Computed values

With r2SCAN + Kubo-Greenwood on PBEsol geometries, we obtain for amorphous solid Ru50Ti50 (melt-quenched, atoms at rest) (remark: this method missed its lab check on glasses; a learned potential made the glass) a residual resistivity ρ0 of 167 μΩ-cm.
With LDA + Kubo-Greenwood on PBEsol geometries, we obtain for randomly distributed Ag_Al substitutional defects in cubic scandium trialuminide (Pm-3m, no. 221) (5.8 per 100 lattice sites, or 8% of the Al sites, atoms at rest, averaged over directions) a residual resistivity ρ0 of 33.5 μΩ-cm and a ρ_res/c (c = defect concentration) of 5.8 μΩ cm per % of sites.
Calculations on randomly distributed Pd_W substitutional defects in cubic tungsten (Im-3m, no. 229) (3.0 per 100 lattice sites, atoms at rest, averaged over directions) with r2SCAN + Kubo-Greenwood on PBEsol geometries yield a residual resistivity ρ0 of 23.7 μΩ-cm and a ρ_res/c (c = defect concentration) of 7.9 μΩ cm per % of sites.
Calculations on randomly distributed F_Cu substitutional defects in monoclinic CuAl (C2/m, no. 12) (6.0 per 100 lattice sites, or 12% of the Cu sites, atoms at rest, averaged over directions) with r2SCAN + Kubo-Greenwood on PBEsol geometries (remark: many defects may have changed form on relaxing) yield a residual resistivity ρ0 of 68.8 μΩ-cm and a ρ_res/c (c = defect concentration) of 11 μΩ cm per % of sites.
With r2SCAN + Kubo-Greenwood on PBEsol geometries, we obtain for randomly placed Sn atoms on Rh sites in Rh (Fm-3m) (12.0 per 100 lattice sites, atoms at rest, averaged over directions) a residual resistivity ρ0 of 45.2 μΩ-cm and a ρ_res/c (c = defect concentration) of 3.8 μΩ cm per % of sites.
Calculations on randomly distributed Mg_Ru substitutional defects in hexagonal ruthenium (P63/mmc, no. 194) (3.1 per 100 lattice sites, atoms at rest, averaged over directions) with PBEsol + Kubo-Greenwood yield a residual resistivity ρ0 of 18.9 μΩ-cm and a ρ_res/c (c = defect concentration) of 6.0 μΩ cm per % of sites.
Calculations on randomly distributed F_Cu substitutional defects in cubic copper (Fm-3m, no. 225) (5.8 per 100 lattice sites, atoms at rest, averaged over directions) with PBEsol + Kubo-Greenwood (remark: many defects may have changed form on relaxing) yield a residual resistivity ρ0 of 27.9 μΩ-cm and a ρ_res/c (c = defect concentration) of 4.8 μΩ cm per % of sites.
With LDA + Kubo-Greenwood on PBEsol geometries, we obtain for randomly distributed Ag_Ni substitutional defects in orthorhombic nickel monosilicide (Pnma, no. 62) (3.1 per 100 lattice sites, or 6% of the Ni sites, atoms at rest, averaged over directions) (remark: the extrapolation to zero broadening is over 20% unsure; may be somewhat high, as the method gives the perfect crystal a resistivity too) a residual resistivity ρ0 of 5.4 μΩ-cm and a ρ_res/c (c = defect concentration) of 1.7 μΩ cm per % of sites.
Calculations on randomly distributed Br_Mo substitutional defects in cubic molybdenum (Im-3m, no. 229) (3.0 per 100 lattice sites, atoms at rest, averaged over directions) with PBEsol + Kubo-Greenwood yield a residual resistivity ρ0 of 27.7 μΩ-cm and a ρ_res/c (c = defect concentration) of 9.2 μΩ cm per % of sites.